{"compound": "amorphous mixed oxide of indium, gallium and zinc in the atomic proportions 2:3:1", "system": "O atom (bonded to 1 In, 1 Ga and 2 Zn; 3.75 Å from the defect) at an O vacancy (charge +2; the missing O was bonded to 1 In, 2 Ga and 1 Zn; nearest metals Ga at 1.9 Å, Ga at 2.2 Å, Zn at 2.3 Å, In at 2.7 Å and Ga at 3.0 Å)", "method": "DFT (r2SCAN)", "remark": "not checked against measurements; a learned potential made the glass; without the cell's charged background, about 0.2 eV higher per unit of positive charge; with the core hole its sign may differ", "initial-state O 1s core-level shift (CLS) from the mean O binding energy in the defect-free film [eV]": 0.94, "initial-state O 1s core-level binding energy shift relative to the same atom in the defect-free structure [eV]": 0.90}
{"compound": "GaN", "space_group": "P63mc, no. 186", "system": "intrinsic I2 fault on the (0001) plane, ε∥ = +2% (biaxial, in-plane, tension positive)", "method": "LDA on r2SCAN geometries", "remark": "not checked against measurements", "planar fault energy [mJ/m²]": 47.6}
{"compound": "6L MoSe2 (AbA/BcB/CaC/AbA/BcB/CaC)", "system": "sites labeled bottom to top, uppercase for anions and lowercase for cations", "method": "rev-vdW-DF2", "remark": "not checked against measurements", "a (fixed at the monolayer value) [Å]": 3.294, "layer-layer binding energy per vdW interface [meV/Å^2]": 22.61, "electrostatic potential offset between vacuum plateaus (top minus bottom) [mV]": -274.1, "perpendicular 2D polarization P⊥ (positive from bottom to top) [pC/m]": -2.427}
{"compound": "methylated amorphous SiO2 with 2.8 Si-CH3/nm² and 1.4 OH/nm² (model of SiOCH)", "system": "reaction O-H* + Ru(EtCp)2 → O-Ru(EtCp)* + EtCpH (Ru(EtCp)2 = bis(ethylcyclopentadienyl)ruthenium) at a full inhibitor layer of bis(dimethylamino)dimethylsilane (bound by SiMe2(NMe2)2 + H* → SiC4H12N* + C2H7N; 0.7 per nm²), 1.45 nm² surface unit cell, gas-phase pressure of 10 Pa", "method": "transition-state theory on HSE06-D3(BJ)//r2SCAN+rVV10", "remark": "not checked against measurements; an unconfirmed saddle; one patch of a glass that a learned potential made; the slab may have a lower form; with estimated vibrations", "lg(r_net / s⁻¹) per site, competing pathways excluded, T = 150 °C": -23.9, "lg(r_net / s⁻¹) per site, competing pathways excluded, T = 250 °C": -18.6, "lg(r_net / s⁻¹) per site, competing pathways excluded, T = 350 °C": -15.5}
{"compound": "an O vacancy near the interface of Hf0.5Zr0.5O2/SiO2 on Si(001)", "system": "0.8 Å into the amorphous SiO2 from interface 3, the second interface of SiO2 with Hf0.5Zr0.5O2, at a site bonded to 1 Hf + 1 Si + 1 Zr", "method": "hybrid DFT (HSE06)", "remark": "one site in one model; a metastable level; not converged with the cell's size; this method missed its lab check", "vertical CTL (+2 → +1) referenced to the Si VBM [eV]": 1.69, "E(q = +1, geometry of q = +2) − E(q = +1, relaxed geometry) [eV]": 1.23, "mass-weighted displacement ΔQ between charge states +2 and +1 [amu^½ Å]": 5.7}
{"compound": "gas-phase dissociative electron attachment e⁻ + Al(SiMe3)Cl2 → Al(SiMe3)Cl⁻ + Cl", "method": "r2SCAN-D4//ωB97X-D3(BJ)", "remark": "not checked against measurements", "Eth (thermochemical, 0 K) [eV]": 3.61}
{"compound": "reaction of adsorbed cyclo[CH2CH2CHCHCH2CHCHCH] with adsorbed O to adsorbed cyclo[CH2CHCHCH2CHCHCHCH] and OH on Cu(111)", "method": "r2SCAN+rVV10//rev-vdW-DF2", "remark": "not checked against measurements", "energy of reaction with all species adsorbed separately [eV]": -0.41}
{"compound": "O2_i molecule in a-In-Ga-Zn-O at an In:Ga:Zn atomic ratio of 3:2:1", "method": "HSE06 (relaxed in HSE06)", "remark": "a learned potential made the glass; not checked against measurements, and a related check on crystals missed", "std. dev. of the (0/-2) CTL over sites bordering voids [eV]": 0.24, "std. dev. of the (0/-1) CTL over sites bordering voids [eV]": 0.40, "std. dev. of the (-1/-2) CTL over sites bordering voids [eV]": 0.21}
{"compound": "gas-phase reaction Al(CH3CH(CH3)O)(N(CH3)2)2 → AlH(CH3CH(CH3)O)(N(CH3)2) + CH3NCH2", "method": "CCSD(T)//PBE0-D3(BJ)", "remark": "not checked against measurements", "molar enthalpy of reaction at 298 K [kJ/mol]": 161.7}
{"compound": "gas-phase dissociation n-C4H10 → CH3CHCH2CH3 + H", "system": "parent molecule: butane", "method": "B2GP-PLYP-D3(BJ)//ωB97X-D3(BJ)", "remark": "not checked against measurements", "ΔE_diss(0 K) [eV]": 4.07}
{"compound": "Sc-doped polar orthorhombic HfO2 (Pca2₁) with Sc on 12.5% of cation sites and charge-compensating vacancies on 3.12% of O sites", "system": "(111) film, biaxial strain ε = 0%, one quasi-random cation arrangement in a Hf28Sc4O62 cell", "method": "DFT (r2SCAN)", "remark": "not checked against measurements", "unit-cell parameter a [Å]": 5.213, "b-axis lattice constant [Å]": 5.046, "unit-cell edge c [Å]": 5.081}
{"compound": "the reaction Al(N(CH3)2)3* → Al(N(CH3)2)2* + N(CH3)2* on Al-terminated Al3Ta(110)", "method": "rev-vdW-DF2", "r(Al···N) of the scissile bond in the transition structure [Å]": 2.97, "absolute value of the transition-state imaginary frequency, frozen slab [cm⁻¹]": 117, "zero-point energy correction to the forward activation energy [eV]": -0.02}
{"compound": "hydrogen interstitial defect in a-In-Ga-O, In/Ga = 1/2", "method": "hybrid DFT (HSE06)", "remark": "a learned potential made the glass; probably too shallow; leaves out levels buried in the valence band", "standard deviation over sites of the occupied Kohn-Sham level of H, charge -1 [eV]": 0.18}
{"compound": "amorphous HfO2 with 6.7×10¹⁴ OH/cm²", "system": "reaction Mo(CO)6 → Mo(CO)5* + CO, 1.19 nm² surface unit cell, gas-phase pressure of 10 Pa", "method": "transition-state theory on optB88-vdW//r2SCAN+rVV10", "remark": "r2SCAN+rVV10 missed its lab check on sticking probabilities; one patch of a glass that a learned potential made", "lg(r_net / s⁻¹) per site, competing pathways excluded, T = 150 °C": -4.1, "lg(r_net / s⁻¹) per site, competing pathways excluded, T = 250 °C": -3.3, "lg(r_net / s⁻¹) per site, competing pathways excluded, T = 350 °C": -2.8, "lg(r_net / s⁻¹) per site, competing pathways excluded, T = 450 °C": -2.4}
{"compound": "O-loss channel forming ScF⁻ in DEA to gaseous ScOF", "method": "B2GP-PLYP-D3(BJ)//ωB97X-D3(BJ)", "remark": "not checked against measurements", "Eth (thermochemical, 0 K) [eV]": 5.99}
{"compound": "vacant O site near the boundary between non-crystalline HfO2 and non-crystalline InGa3Zn2O8", "system": "interface 1, depth 0.7 Å into a-InGa3Zn2O8, CN(Ga) = 1, CN(Hf) = 1, CN(Zn) = 1", "method": "DFT (r2SCAN)", "remark": "one site in one model; one charge is only metastable; the glass itself may hold the carrier; a nearby site is lower; a lower state of another sort isn't counted; not converged with the cell's size; a lower structure may be missing; the same calculation in HSE06 missed its lab check", "(+2/0) charge transition level above the a-InGa3Zn2O8 VBM [eV]": 2.12}
{"compound": "gas-phase dissociative electron attachment e⁻ + ZnCpEt → ZnEt⁻ + Cp", "method": "B2GP-PLYP-D3(BJ)//ωB97X-D3(BJ)", "remark": "not checked against measurements", "Eth (thermochemical, 0 K) [eV]": 2.33}
{"compound": "sodium–barium neutral-atom pair in isolation", "system": "lowest electronic state found, relative to the separated-atom limit", "method": "scalar-relativistic r2SCAN", "remark": "not checked against measurements", "pair interaction energy at an interatomic distance of 0.2 Å [eV]": 10678.3, "pair interaction energy at an interatomic distance of 0.25 Å [eV]": 6582.7, "pair interaction energy at an interatomic distance of 0.3 Å [eV]": 4377.0, "pair interaction energy at an interatomic distance of 0.35 Å [eV]": 3035.5, "pair interaction energy at an interatomic distance of 0.4 Å [eV]": 2143.3, "pair interaction energy at an interatomic distance of 0.45 Å [eV]": 1549.8}
{"compound": "peroxy linkage formed by self-trapped holes (charge state +2) in an amorphous oxide of In and Ga in the atomic ratio 3:1", "system": "localized within a few Å of an O site at the valence band maximum, originally coordinated by one Ga (1.90 Å) and two In (2.13, 2.18 Å)", "method": "hybrid DFT (HSE06)", "remark": "a learned potential made the glass; not checked against measurements, and a related check on crystals missed; one site in one model; includes a lasting rearrangement of the glass", "transition level ε(+2/0) measured down from the CBM [eV]": 1.12, "transition level ε(+2/0) measured from the VBM [eV]": 1.17}
{"compound": "an SnS-type monolayer of GeSe", "system": "at -2% strain along the zigzag axis with the other axis held, in a form with the polar displacement turned along the zigzag axis, on the polar form's lattice", "method": "DFT (r2SCAN)", "remark": "not checked against measurements; the gap closes away from the polar form, so it's sensitive to the k-mesh", "E_tot w.r.t. the polar form [meV per 4-atom cell]": 740.67}
{"compound": "O2 adsorbed on O-precovered Rh(111) with 11.9 O atoms per nm²", "system": "slab cell with a surface area of 1.01 nm²", "method": "r2SCAN+rVV10//rev-vdW-DF2", "remark": "the same calculation in rev-vdW-DF2 missed its lab check on clean surfaces; an adsorbed state may be short-lived; the slab's lower magnetic state isn't used", "change in adsorption energy relative to the clean surface (positive = weaker binding) [eV]": 1.27}
{"compound": "iron–technetium neutral-atom pair in isolation", "system": "lowest of the calculated electronic states", "method": "scalar-relativistic r2SCAN", "HOMO energy at 2 Å [eV]": -4.44}
{"compound": "2H-WSe2", "space_group": "P63/mmc", "system": "N on Se's site next to a vacancy of Se, 2H polytype, at the measured lattice, charge -1, atom: N with 3 W at 1.99 to 2.05 Å, part of the defect", "method": "DFT (r2SCAN)", "remark": "the ground state's spin is unsure", "net Bader charge on N in the ground state [e]": -1.25}
{"compound": "P segregated at the Σ7 (21-30)[0001] symmetric tilt grain boundary in hcp Ru", "system": "one segregated atom for every 0.61 nm² of boundary", "method": "DFT (r2SCAN)", "remark": "not checked against measurements; the host has moments that may be an artifact", "free-surface segregation energy, ΔE_seg^FS, relative to substitutional solute in bulk Ru, with the solute where cleavage leaves it (negative = segregation favored) [eV]": -3.21}
{"compound": "splitting of a free HfH2F2 molecule into neutral HfHF2 and H fragments", "method": "PBE0-D3(BJ)//ωB97X-D3(BJ)", "remark": "not checked against measurements", "ΔE_diss(0 K) [eV]": 3.29}
{"compound": "Au(111) substrate with a pseudomorphic Al coating", "system": "2 ML film", "method": "r2SCAN+rVV10", "work function (WF) [eV]": 4.13, "shortest distance between the first layer and substrate Au atoms [Å]": 2.66, "QTAIM (Bader) charge per atom of the first layer [e]": 0.91, "magnitude of the Hirshfeld spin population N↑ − N↓ per atom in the top layer [Bohr magnetons]": 0.00}
{"compound": "CaF2", "space_group": "Fm-3m, no. 225", "system": "fluorine–calcium divacancy (V_F–V_Ca), charge -1, atom: Ca with 8 F at 2.25 to 2.42 Å, 3.8 Å from the defect", "method": "HSE06 ΔSCF on r2SCAN geometries", "remark": "such values missed their lab check, which had only other elements", "Ca 2p core-level shift (CLS) referenced to the ideal bulk crystal [eV]": -0.72}
{"compound": "OH-terminated 4H-SiC(0001) (one OH per surface Si atom)", "system": "reaction O-H* + MoCl5 → O-MoCl4* + HCl, in-plane cell area 0.98 nm²", "method": "HSE06-D3(BJ)//r2SCAN+rVV10 with a CCSD(T) cluster correction", "remark": "not checked against measurements; on the hexagonally stacked one of this polytype's two terraces", "ΔE_rxn (separated reactants → adsorbed products) [eV]": -0.84, "energy of the separated products relative to the separated reactants [eV]": -0.53, "product desorption energy [eV]": 0.30}
{"compound": "baddeleyite (ZrO2)", "system": "Cu-on-Zr substitution (Cu_Zr), charge +1, spin 1, about C1 symmetry, nucleus: O with 3 Zr at 2.08 to 2.19 Å and 1 O at 2.30 Å, 4.96 Å from the atom with the most spin", "method": "r2SCAN on HSE06 geometries", "remark": "a lower, rearranged state exists", "quadrupolar coupling constant χ of oxygen-17 [MHz]": -3.50, "atomic spin population (Voronoi partitioning) [electrons]": 0.246}
{"compound": "the gas-phase reaction [GaH2(SH)]2 → 2 GaH2(SH)", "method": "PBE0-D3(BJ)", "remark": "not checked against measurements", "298 K dissociation enthalpy [kJ/mol]": 129.4, "ΔrS(298 K, 1 bar) [J/(mol K)]": 181}
{"compound": "ruthenium–xenon neutral-atom pair in isolation", "system": "lowest-energy state found, zero impact parameter, as a function of c.m. collision energy", "method": "scalar-relativistic r2SCAN", "remark": "not checked against measurements", "r_min(E = 1 eV) [Å]": 2.336, "r_min(E = 3 eV) [Å]": 2.058, "r_min(E = 10 eV) [Å]": 1.789, "r_min(E = 30 eV) [Å]": 1.527, "r_min(E = 100 eV) [Å]": 1.239, "r_min(E = 300 eV) [Å]": 0.979}
{"compound": "RhAl", "space_group": "Pm-3m, no. 221", "system": "Co-on-Al substitution (Co_Al)", "method": "RPBE", "remark": "not checked against measurements", "formation energy relative to the most stable Co site in the extreme Rh-rich limit, where a native defect has zero formation energy [eV]": 0.00, "formation energy relative to the most stable Co site in the extreme Al-rich limit, where a native defect has zero formation energy [eV]": 2.40, "relative formation energy of Co (most stable site = 0) at chemical potentials midway between the two limits [eV]": 0.89}